DFT results

Compound, Case, Functional, Remark, Result
tausonite (TiSrO3), "substitutional hafnium impurity at the strontium site, best-case growth conditions for incorporation, μ_Hf = -2.05 eV and μ_Sr = -2.26 eV with the elemental standard states as zero", r2SCAN with HSE06 band edges, not checked against measurements, defect formation energy at the valence band maximum (q = +2) -5.21 eV; formation energy for EF in the middle of the band gap -1.88 eV
bare Ru(0001), "ordered monolayer of the thiol C7H8S (R-SH → RS* + ½ H2, R = benzyl), 3.97 molecules per nm², 2 per cell", optB88-vdW on rev-vdW-DF2 geometries, not checked against measurements; noisy by about 0.05 eV, bare-surface work function Φ0 5.33 eV